Calculated properties

compound & symmetry & case & functional & remark & result \\
\hline
WO$_2$Cl & #123 & -0.8% biaxial strain parallel to (001) & DFT (LDA) & - & cell volume per atom 16.5 Å³ per atom \\
In$_2$AuSb$_3$ & #8 & chemically ordered, Cm & LAK & doubtful: it includes the strain energy of another functional's geometry & total energy with respect to the Imm2-ordered phase -5.660 meV per atom \\
AgCu$_3$O$_2$ & #64 & +2% biaxial strain parallel to (001) & r2SCAN+D3(BJ) & - & electron effective mass 1.47 m₀ \\
Sr$_3$CoNiO$_6$ & #167 & - & PBE+U & - & formation enthalpy -2.30 eV per atom \\
CrTi$_4$NbN$_6$ & #164 & [0001] axis strained uniaxially by +1% & DFT-PBEsol & - & spin polarization P close to the Fermi level 4.69 %; stress along the uniaxial loading direction (positive for tension) 3.599 GPa \\
Cu$_2$GeTe$_3$ & #44 & -1% biaxial strain parallel to (100) & PET-OMat-S (machine-learned potential) & - & cell volume per atom 27.2 Å³ per atom \\
TiMoS$_4$ & #187 & - & PBE+D3(BJ) & doubtful & D(E) averaged from about 0.2 eV below to about 0.2 eV above E$_F$ 0.201 states/eV per atom \\
Y$_4$MgZnS$_8$ & #216 & at 0.5 gigapascals & AM05 & - & calculated VBM–CBM gap 1.04 eV \\